DFT results

Al3 Cu1 Li1 Ni1 Y3 in P$\bar{6}$2c | r²SCAN (remark: doubtful: it includes the strain energy of another functional's geometry) | formation energy per atom -0.4 eV per atom
Pt1 Ta8 in Fmmm, (001) surface, 13.6 Å thin film | HSE (remark: doubtful: it includes the strain energy of another functional's geometry) | γ$_{surf}$ 3.1 J/m²